(Mg, Ta)-codoped w-AlN with Mg on 25% and Ta on 12.5% of cation sites, (0001)-oriented film at +2% biaxial strain, single Al30Mg12Ta6N48 special quasirandom structure, lowest unconstrained polarization-switching path found for 48 formula units / LDA (remark: not checked against measurements) / switching barrier: 51.9 meV per formula unit
the reaction CH3CH(CH2)CH3* → CH3C(CH2)CH3* + H* on Al/Sc-terminated Al3Sc(111) / harmonic transition-state theory on RPBE//rev-vdW-DF2 / log10 of the forward rate constant in s⁻¹ (200 °C): 7.3 / log10 of the forward rate constant in s⁻¹ (300 °C): 8.4 / log10 of the forward rate constant in s⁻¹ (400 °C): 9.1 / log10 of the backward rate constant in s⁻¹ (300 °C, per site at unit coverages): 6.7
Cl2 on Ru(0001) bearing a (2×2) quarter layer of O at hcp sites, coverage 0.99 per nm², reacted: split into 2 × Cl (on Ru), 1 Cl-Cl bond opened / rev-vdW-DF2 (remark: not checked against measurements; other products may be lower) / reactive adsorption energy from the gas (negative if exothermic): -4.12 eV
WSi2, crystal surface cut parallel to the (2 1 -1) plane, C11b structure, unreconstructed, vicinal to (110), third lowest-energy edge termination in PBEsol at midway chemical potentials, whose least coordinated atom is W with 5 neighbours, with 1 fewer Si atom per period than the crystal and its terraces would have / RPBE on rescaled PBEsol geometries (remark: not checked against measurements) / surface energy (chemical potentials midway between the pure elements' limits): 2.90 J/m2
La2NiGa10 (space group I4/mmm) / r2SCAN / lattice constant a: 4.342 Å / lattice constant c: 26.097 Å [expt.: a = 4.292, c = 26.41 Å (Ce2NiGa10 type)]
the gas-phase reaction ScCp2(OEt) → ScCp2 + OEt / r2SCAN-D4//PBE0-D3(BJ) (remark: not checked against measurements) / bond dissociation enthalpy at 298 K: 424.9 kJ/mol
GaN (P63mc) at a doping level of 2.7×10²¹ cm⁻³ (6.25% substitution of N by Ge), without spin-orbit coupling, periodic arrangement of neutral dopant atoms, undoped bulk r2SCAN cell dimensions / LAK on r2SCAN geometries (remark: not checked against measurements; the valence band edge is ill-defined) / calculated mean energy of the second-lowest minority-spin impurity band in the gap (above the valence band edge): 1.09 eV / calculated bottom of the second-lowest minority-spin impurity band in the gap (above the valence band edge): 0.80 eV / calculated top of the second-lowest minority-spin impurity band in the gap (above the valence band edge): 2.34 eV / filling of the second-lowest minority-spin impurity band in the gap: 83 % / share on Ge of the second-lowest minority-spin impurity band in the gap: 31 % / share on Ge's neighbors of the second-lowest minority-spin impurity band in the gap: 27 %
Mo(CH3NCH2)(N(CH3)2)3 adsorbed on Mo(321) / RPBE//rev-vdW-DF2 (remark: the same calculation in rev-vdW-DF2 missed its lab check; some starts fell apart, so it may be short-lived) / formation energy (against Mo(s), CH4(g), NH3(g) and H2(g)): 9.50 eV
the gas-phase reaction Hf(tBu)4 → HfH(tBu)3 + Me2C=CH2 / transition-state theory on PBE0-D3(BJ) (remark: not checked against measurements) / log10 of the high-pressure rate constant in s⁻¹ (200 °C): -4.4 / log10 of the high-pressure rate constant in s⁻¹ (300 °C): -1.3 / log10 of the high-pressure rate constant in s⁻¹ (400 °C): 0.9
hydrogenated amorphous silicon carbonitride (SiCN:H) with 39% H (modelled as Si36N22C28H54), reaction Si-N + H2O → Si-OH + H-N of one molecule with one Si-N bond, at one 1.79 Å bond picked for a low product, with the attacked Si bonded to 4 N, and the leaving N to 3 Si at angles of 112° and 127° to the bond / PBE0-D3(BJ) on r2SCAN+rVV10 geometries (remark: barely checked against measurements; the glass is a bond-switching model; probably about 0.2 eV too low, to judge by coupled cluster on molecules) / transition-state energy (relative to the free gas and the empty glass): 2.24 eV / activation barrier (from the molecule's lowest state beside the bond): 1.08 eV
F substituting for one Co atom 1.9 Å beneath the (0001) surface of ferromagnetic Co / RPBE on rescaled rev-vdW-DF2 geometries (remark: the same calculation in rev-vdW-DF2 missed its lab check on pure metals) / substitution energy (F taken from gaseous HF minus ½ H2, Co returned to ferromagnetic solid Co): 3.49 eV / segregation energy (from the like site 4.0 Å deep, negative if this site is favored): 0.08 eV
gaseous Fe(PF3)⁻, quartet, anion of: (trifluorophosphine)iron / ωB97X-D3(BJ) / zero-point energy: 0.242 eV / lowest harmonic wavenumber: 127 cm-1 / highest harmonic wavenumber: 764 cm-1